| Compound | System | Method | Remark | Infrared intensity (per cell, summed over both in-plane directions) [km/mol] |
|---|---|---|---|---|
| amorphous SiO2 surface with 4.1 OH groups per nm² | band of the bend of CH bonded to two C and Hf (mixed with the C-C stretch of CH bonded to two C and Hf; the 3rd highest in wavenumber of 6 such; 2 modes per cell) at the reacting site after the step O-H* + (O)2Hf(C5H5)(NMe2)* → (O)3Hf(C5H5)* + HNMe2 (earlier: HfCp(NMe2)3 binds at O-H and loses NMe2 as HNMe2, then the grafted group loses NMe2 as HNMe2 to another O-H), 1.5 nm² cell | GGA-PBEsol | not checked against measurements; one small patch, and a learned potential made the glass; the product may have lower forms; rough, from few k-points | 3.7 |